DFT results

crystal, system, method, remark, effective k value along c over ±1 MV/cm, polarization change ΔP from 0 to 1 MV/cm along the stiffer of the ±c directions [μC cm⁻²], "Wst at 1 MV/cm (along c, stiffer sense) [J/cm³]", P(1 MV/cm) − P(0) along c in the softer sense [μC cm⁻²], dielectric energy storage density at 1 MV/cm along the more polarizable of the +c and −c directions [J/cm³]
perovskite-type BaTiO3 in which lanthanum replaces 3 of the barium atoms and aluminum replaces 3 of the titanium atoms in 8 formula units, "one quasi-random cell, stress-free, space group Cm, pseudocubic axes a ≤ b ≤ c, single domain at 0 K and fixed strain", GGA-PBEsol, "the same calculation in r2SCAN+rVV10 missed its lab check; the cell is polar, so this may be a frozen ferroelectric's response", 139, 11.21, 4.23, 13.28, 4.75